Calculated properties

La2 O12 W3 [C2/c, monoclinic]
functional: GW (G0W0@r²SCAN)
calculated least direct gap: 6.12 eV
quasiparticle weight at valence top: 0.76
quasiparticle weight at conduction bottom: 0.81
calculated band gap with spin-orbit coupling: 5.99 eV
calculated least direct gap with spin-orbit coupling: 6.10 eV